Computed values

CoPd (space group R-3m), (11-20) surface, 6.7 Å film by GGA-PBE → work function Φ 4.5 eV
Al (space group Fm-3m), (001) surface, 4.0 Å film by r²SCAN+D4 → work function Φ 4.5 eV; vs measured: work function = 4.41 eV (fcc, (001) face)
Pt2AgZn (space group P4/mmm), (110) surface, 8.1 Å film by DFT-LDA → work function Φ 5.2 eV
face-centered cubic cobalt metal(111) surface, d$_{slab}$ = 8.1 Å by GGA-PBE → work function Φ 5.0 eV; vs measured: Co (fcc, Fm-3m): work function = 5 eV
trigonal TaWMoP$_3$(11-20) surface (space group P3m1), d$_{slab}$ = 6.5 Å by GGA-PBEsol → work function Φ 4.5 eV
L12 Fe$_3$Pt(111) surface (space group Pm-3m), d$_{slab}$ = 6.4 Å by WC → work function Φ 4.9 eV
rhombohedral PtAu(10-10) surface (space group R-3m), d$_{slab}$ = 5.7 Å by GGA-PBE → work function Φ 5.4 eV
nickel monosilicide, (001)-oriented film, around 14 angstroms thick, outermost nickel swapped out for palladium by r2SCAN meta-GGA → work function Φ 4.7 eV